Crystal & Symmetry & experiment & Theory & Result \\
\hline
Ho2O3 & C2/m & Ho2O3 (Ia-3): density 8414 kg/m³ & r²SCAN & density 9.36 g/cm³; energy above competing phases 31 meV/atom \\
Pd2NiTi & Cmcm & - & r²SCAN & density 9.69 g/cm³; energy above competing phases 37 meV/atom; cohesive energy 4.94 eV/atom; states at Fermi level 0.24 per eV per atom \\
BeGeAsP & Cc & - & r²SCAN & density 4.19 g/cm³; energy above competing phases 3 meV/atom; cohesive energy 3.77 eV/atom \\
TlCaReO5 & Cmcm & - & r²SCAN & density 6.56 g/cm³; energy above competing phases -14 meV/atom; cohesive energy 5.33 eV/atom \\
Hg2Rh4PrB2 & P6/mmm & - & r²SCAN & density 11.02 g/cm³; energy above competing phases -7 meV/atom; states at Fermi level 0.32 per eV per atom \\
CdPbO2 & C2/c & - & r²SCAN & density 8.57 g/cm³; energy above competing phases 113 meV/atom; cohesive energy 3.53 eV/atom \\
Ga2MgTe2Se2 & C2 & - & r2SCAN+rVV10 & density 4.80 g/cm³; energy above competing phases 36 meV/atom; cohesive energy 3.35 eV/atom \\
WLi2O4 & Pnma & - & r²SCAN & density 5.25 g/cm³; cohesive energy 5.55 eV/atom \\
Y4PbTe3 & I4/mmm & - & r2SCAN+rVV10 & density 6.67 g/cm³; energy above competing phases 1 meV/atom; cohesive energy 4.92 eV/atom; states at Fermi level 0.39 per eV per atom \\
BiAsO3 & P2_1/c & - & r2SCAN+rVV10 & density 7.38 g/cm³; energy above competing phases -42 meV/atom; cohesive energy 4.23 eV/atom \\
TaAlCa2O6 & P2_1/c & - & r²SCAN & density 5.77 g/cm³; energy above competing phases -31 meV/atom; cohesive energy 6.64 eV/atom \\
Ge11As9 & Pnnm & - & r²SCAN & density 3.22 g/cm³; energy above competing phases 28 meV/atom; cohesive energy 3.45 eV/atom \\
Mo4ScN6 & P-31m & - & r²SCAN & density 7.25 g/cm³; energy above competing phases -16 meV/atom; cohesive energy 5.91 eV/atom \\
Sn2Ti5B8 & P-3m1 & - & r²SCAN & density 5.66 g/cm³; energy above competing phases 60 meV/atom; cohesive energy 6.18 eV/atom; states at Fermi level 0.20 per eV per atom \\
V2NbO6 & Pmn2_1 & - & r²SCAN & density 5.07 g/cm³; energy above competing phases 4 meV/atom; cohesive energy 6.40 eV/atom; states at Fermi level 0.15 per eV per atom \\
N4O4 & P4_2/mnm & N4O4 (solid, P21/c): density 1.46 g/cm³ (98 K, calculated from X-ray cell, X-ray diffraction) & r2SCAN+rVV10 & density 1.63 g/cm³; energy above competing phases 22 meV/atom; cohesive energy 3.99 eV/atom \\